Computed values

| Crystal | Symmetry | Functional | Mean atoms-in-molecules (AIM) basin volume for Au [Å³] | Mean atoms-in-molecules (AIM) basin volume for Sc [Å³] | Mean atoms-in-molecules (AIM) basin volume for Se [Å³] | Mean atoms-in-molecules (AIM) basin volume for S [Å³] |
|---|---|---|---|---|---|---|
| AuSc$_4$SeS$_2$ | P2/m, #10 | r2SCAN | 31.0 | 11.0 | 28.6 | 25.3 |